Simulation summary

r2SCAN+rVV10 run on Tl2TeO2F4 in C2/m, No. 12 finished: VB1–VB2 splitting = 0.07 eV
r2SCAN meta-GGA run on Ca2MgAl2Si3O12 in P1, No. 1 finished: VB1–VB2 splitting = 0.03 eV
r2SCAN+rVV10 run on Cs5ClF4 in C2/m, No. 12 finished: VB1–VB2 splitting = 0.02 eV
r2SCAN+rVV10 run on C7H5BrN2S in P-1, No. 2 finished: VB1–VB2 splitting = 0.00 eV